Calculated properties

According to r²SCAN molecular dynamics, one impact of a neutral 5 eV Cl atom on (100)-oriented Si slab with a 2×1 reconstruction and every dimer atom singly terminated by Br (incident at 0° to the surface normal, trajectory 0.93 Å from Br (height 2.1 Å above the top) and 0.70 Å from a top-level Si, 0 K slab, depth zero at the host's highest atom and increasing inward) (remark: one trajectory, not a mean) has a nearest-neighbor distance of the projectile at t = 75.3 fs of 2.95 Å, a nearest-neighbor distance of the projectile at t = 93.8 fs of 2.95 Å, a nearest-neighbor distance of the projectile at t = 133.1 fs of 2.43 Å, a nearest-neighbor distance of the projectile at t = 174.6 fs of 2.74 Å, a nearest-neighbor distance of the projectile at t = 195.1 fs of 3.20 Å and a nearest-neighbor distance of the projectile at t = 237 fs of 4.17 Å.

According to HSE06 hybrid DFT, a Gd atom occupying a Sr lattice site in cubic perovskite strontium titanate (remark: a further charge may be stable; this method missed its lab check) has a most positive stable charge state of 1 e and a lowest stable defect charge state of 0.00 e.

According to HSE06 on r²SCAN geometries, a Zn atom (neighbours O at 1.98, 2.02 and 2.05 Å; H at 1.63 Å; nearest metal Ga at 2.90 Å; 1.63 Å from the defect) at interstitial H (charge -1; as H on metal; nearest metals Zn at 1.6 Å, Ga at 1.8 Å, In at 3.1 Å, In at 3.3 Å and In at 3.3 Å) in a-In–Ga–Zn–O with cation ratio In:Ga:Zn = 3:1:1 (remark: such values missed their lab check; a learned potential made the glass; usually not the lowest form at this charge) has a C_Q(⁶⁷Zn) of -11.5 MHz and an EFG tensor asymmetry of 0.22.

According to ωB97X-D3(BJ), the transition state of the gas-phase ligand exchange Ga(C2H5)3 + SiCl(CH3)3 → Ga(C2H5)2Cl + Si(CH2CH3)(CH3)3 (singlet path) has a bond-breaking Ga···C distance of 2.04 Å, a Mayer bond order (MBO) of the Ga–C bond being broken of 0.78, a bond-breaking Si···Cl distance of 2.55 Å, a Mayer bond order (MBO) of the Si–Cl bond being broken of 0.52, a r(Ga–Cl) for the bond being formed of 2.41 Å and a MBO(Ga···Cl) for the bond being formed of 0.49.

According to r²SCAN on HSE06 geometries, a N atom occupying an O lattice site complexed with a Sc atom occupying a Hf lattice site in o-hafnium oxide in Pca21 (charge +1, spin 1/2, on the O site with 3 Hf at a mean 2.10 Å, about C1 symmetry, nucleus: Hf with 6 O at 2.04 to 2.21 Å and 1 N at 2.19 Å, 2.19 Å from the atom with the most spin) (remark: the electron may be partly the host's own; the isotropic part lacks core polarization) has a ¹⁷⁷Hf isotropic hyperfine parameter a_iso of -18.5 MHz and a dipolar ¹⁷⁷Hf hyperfine coupling constant T (A∥ = a_iso + 2T) of -0.42 MHz.

At the r2SCAN meta-GGA level, a Ga atom (bonded to 5 O at 1.83 to 2.28 Å) in amorphous indium gallium oxide with an atomic In:Ga ratio of 1:5 (melt-quench model no. 4, without defects) (remark: such values missed their lab check; a learned potential made the glass) shows a ⁷¹Ga NMR quadrupolar coupling parameter C_Q of -16.2 MHz and an EFG tensor asymmetry of 0.62.

According to r2SCAN meta-GGA, a C atom occupying an O lattice site complexed with interstitial Cu in alpha-alumina in R-3c (energetically preferred configuration in each charge state) (remark: not checked against measurements) has an acceptor ionization energy (0/-) of 4.36 eV, a pressure coefficient of the (0/-1) transition level relative to the valence band maximum of 16 meV/GPa and a pressure dependence of the (0/-1) level depth below E_C, d(E_C − E_T)/dP of 34 meV/GPa.

At the HISS level, an O-vacancy defect with H and F added, near the a-HfO2/a-SiO2 heterointerface (at a depth of 1.2 Å in amorphous HfO2 from interface 1) (remark: one site in one model; a nearby site is lower; a lower state of another sort isn't counted; a lower structure may be missing; not checked against measurements) shows a passivation reaction energy (exothermic negative), chemical potentials from H2 and F2 molecules, Fermi level at midgap of amorphous HfO2 of -5.29 eV and a passivation energy ΔE_pass with HF as reactant (negative = exothermic), E_F at midgap of amorphous HfO2 of -2.25 eV.

According to TASK, a near-interface V_Si in the HfO2/SiO2/Si(110) gate stack (4.4 Å into the Si from interface 4, the lower (110) face of Si against SiO2, at a site bonded to 4 Si) (remark: one site in one model; one charge is only metastable; a nearby site is lower; a lower state of another sort isn't counted; a broken-symmetry spin state; the same calculation in HSE06 missed its lab check) has a Fermi energy relative to the Si VBM at which charge states +1 and 0 are equally stable of -0.15 eV.

At the DFT (PBEsol) level, the band of the C-C stretch of CH3 bonded to C (mixed with the N-C stretch of CH2 bonded to C and N; the lower in wavenumber of 2 such; one mode per cell) at the reacting site before the step (O)2Hf(NEtMe)2* + H2O → (O)2Hf(NEtMe)(OH)* + HNEtMe (earlier: Hf(NEtMe)4 binds at O-H and loses NEtMe as HNEtMe, then the grafted group loses NEtMe as HNEtMe to another O-H) on amorphous SiO2 with 4.1 OH per nm² (1.5 nm² cell) (remark: such values missed their lab check in r2SCAN+rVV10; one small patch, and a learned potential made the glass) shows a harmonic vibrational frequency of 877 cm-1.

At the transition-state theory with Eckart tunneling on CCSD(T)//ωB97X-D3(BJ) level, the Ta(CH2)(CH3)2Cl2 + OH abstraction channel of the gas-phase O + Ta(CH3)3Cl2 reaction (remark: not checked against measurements; in ωB97M-V at 300 °C it's limited by collisions, so only an upper bound; overstated, as the saddle lies below the reactants; the pair may be trapped as a complex; its basis overbinds saddles with such heavy atoms, so the barrier is probably too low) shows a log10 rate constant (cm3 molecule-1 s-1, 100 °C, high-P limit) of -9.2, a log10 rate constant (cm3 molecule-1 s-1, 200 °C, high-P limit) of -9.2, a log10 rate constant (cm3 molecule-1 s-1, 300 °C, high-P limit) of -9.2 and a log10 rate constant (cm3 molecule-1 s-1, 400 °C, high-P limit) of -9.1.

At the r²SCAN on HSE06 geometries level, Fe on Ga's site next to S on O's site in β-Ga2O3 in C2/m (charge 0, spin 5/2, on the O site with 3 Ga at a mean 1.91 Å and the Ga site with 6 O at a mean 2.00 Å, about C1 symmetry, nucleus: Fe with 5 O at 1.94 to 2.15 Å and 1 S at 2.31 Å, part of the defect and with the most spin) shows a Voronoi atomic spin population ρ of 4.130 electrons.

According to RPBE//rev-vdW-DF2, CH3O adsorbed on Rh(211) precovered with 2.8 CH2CHCH2 per nm² (1.07 nm² cell) (remark: the same calculation in rev-vdW-DF2 missed its lab check on clean surfaces) has a formation energy referenced to gas-phase CH4, H2O and H2 of 1.71 eV and a shift in adsorption energy vs. the clean surface (positive if weaker) of 0.60 eV.

At the BEEF-vdW on rev-vdW-DF2 geometries level, an ordered monolayer of C6H6O (R-OH → RO* + H*, R = phenyl, H* on a surface anion) on bare (10-10)-oriented AlN surface (remark: not checked against measurements; a small difference, which magnifies errors) shows a ΔE_rxn per additional molecule for a coverage change from 2.59 to 3.24 nm⁻² (exothermic if negative) of -3.6 eV and a ΔE_rxn per additional molecule for a coverage change from 3.24 to 4.32 nm⁻² (exothermic if negative) of -2.0 eV.

At the HSE06 on r²SCAN geometries level, lithium interstitial at the B-core 90-degree Shockley partial in boron arsenide (BAs) in F-43m (Burgers vector 1/6⟨112⟩, line along ⟨110⟩, glide plane (111), core structure: glide set, with the double-period reconstruction, one defect per 13.5 Å of line) (remark: not checked against measurements) shows a lowest-formation-energy charge state in the dislocation core, E_F at midgap of 1 e and a most stable charge state in the bulk with the Fermi level at mid-gap of 1 e.

At the r²SCAN on r²SCAN+rVV10 geometries level, a C atom (in C9H15Pt; bonded to H, 2 C and Pt; one of 2 alike) of the adsorbed product of the step Pt(MeCp)Me3 → C9H15Pt* + H* (Pt(MeCp)Me3 dissociates at a C-H bond of the ring's methyl) on pristine platinum (111) substrate (coverage 0.94 × 10¹⁴ cm⁻²) (remark: the program warned about the relaxation's electronic state; the product may have lower forms) shows a C Bader charge (ground state) of -0.14 e, a net Bader charge of the core-ionized carbon atom, core-hole charge included of -1.22 e and a ΔN_Bader of the adsorbate (core-hole state minus ground state, overestimates charge transfer) of 0.74.

At the RPBE level, N diffusion along the coincidence interface of Cu(111) with Ta-terminated trigonal Ta2N(0001) (near-coincidence 13:9 cell, rotated through 13.9°, Ta2N layer under -1.2% and -1.2% in-plane strain) (remark: the same calculation in r2SCAN missed its lab check; an idealized interface; some host atoms leave their sites in the lowest form; may depend on the cell's width) shows a nitrogen interstitial migration energy in the [-101] direction of 1.06 eV and a nitrogen interstitial migration energy in the [1-21] direction of 1.06 eV.

According to LAK with a full core hole on r²SCAN geometries, an O atom (of a hydroxyl; neighbours In at 2.14 Å (which has 6 O), In at 2.31 Å (6 O), In at 2.46 Å (6 O); H at 0.977 Å; 0.98 Å from the defect) at interstitial H (charge +1; as a hydroxyl; nearest metals In at 2.6 Å, In at 2.7 Å, In at 2.8 Å, Ga at 2.8 Å and In at 2.9 Å) in a-In–Ga–Zn–O with cation ratio In:Ga:Zn = 3:1:2 (spectrum broadened by 1 eV, photon energies calibrated using the experimental ZnO peak) (remark: not checked against measurements; a learned potential made the glass) has an O K-edge absorption cross section at the 1st of 2 peaks of 1.57 Mb and a peak absorption cross section at the oxygen K edge (2nd peak out of 2) of 0.88 Mb.

At the harmonic transition-state theory on RPBE//rev-vdW-DF2 level, CH3CH(CH3)OH(ads) → CH3C(CH3)OH(ads) + H(ads) on Ir(111) at a PF3 precoverage of 2.9 nm⁻² (simulation cell of 1.03 nm² in the surface plane) (remark: any barrier to entering the layer is left out; may be too fast, as any rise to the separated fragments isn't counted) shows a common logarithm of the reaction probability per surface collision from the gas phase at 300 °C, layer blocking not included of -11.2.

According to LAK on r²SCAN geometries, a Ga atom (bonded to 4 O; 2.41 Å from the defect) at an O vacancy (charge +2; the missing O was bonded to 1 In, 1 Ga and 2 Zn; nearest metals Zn at 1.9 Å, Zn at 2.2 Å, Ga at 2.4 Å, In at 2.6 Å and Zn at 3.1 Å) in a-In–Ga–Zn–O with cation ratio In:Ga:Zn = 5:1:6 (remark: such values missed their lab check; a learned potential made the glass) has a ⁷¹Ga NMR quadrupolar coupling parameter C_Q of 11.8 MHz.

At the r2SCAN meta-GGA level, B trapped at a vacancy of N in TiAlN2 in I41/amd (B next to 3 Ti and 3 Al, including the vacancy's formation, B taken from α-rhombohedral B, removed N referred to the pure element) (remark: not checked against measurements) shows a solution energy without ZPE correction of 3.79 eV.

According to r²SCAN+rVV10, layered hexagonal GaN co-doped with 16.7 cat% Zn and 16.7 cat% Zr, held flat (Ga32Zn8Zr8N48 SQS supercell, one configuration, coherent with wurtzite (0001) at 0% biaxial strain) has an effective coordination number (ECN) of Ga of 3.1, a mean bond distance of Ga to its bonded neighbours of 1.869 Å, an effective coordination number (ECN) of Zn of 3.1, a mean bond distance of Zn to its bonded neighbours of 1.925 Å, an effective coordination number (ECN) of Zr of 4.0 and a mean bond distance of Zr to its bonded neighbours of 2.050 Å.

According to transition-state theory on r²SCAN+rVV10, one NH3 molecule in amorphous SiO2 network averaging 1/6 OH group per Si atom (model stoichiometry Si36O75H6) (at one cell's bottleneck, in a ring of 11 Si and 11 O atoms, centred 2.21 Å from the nearest atom of the undisturbed glass, closest contact H to O 2.02 Å) (remark: not checked against measurements; the glass is a bond-switching model; may hold only below about 10^-1 Pa; a lower path may be missing; uncertain by an order of magnitude or more; a real film may be far more permeable) has a log10 of that cell's dilute-gas permeability in mol/(m s Pa) at 25 °C of -22.9.

According to rev-vdW-DF2, an ordered monolayer of the thiol C7H8S (R-SH → RS* + H*, R = benzyl, H* on a surface anion) on unpassivated (110) face of rutile-structured TiO2 (coverage 2.61 molecules nm⁻², 1 per surface cell) (remark: this kind of calculation missed its lab check; sensitive to the slab's thickness; such changes were mostly too negative) has a work function change upon coating (vacuum level shift, no band bending) of -0.58 eV.